an O vacancy near the interface of SiO2 on Si(111), 2.5 Å into the amorphous SiO2 from interface 2, at a site bonded to 2 Si by r2SCAN (remark: one site in one model; shallow levels aren't counted) → charge state stable for all Fermi levels in the Si band gap 0.00 e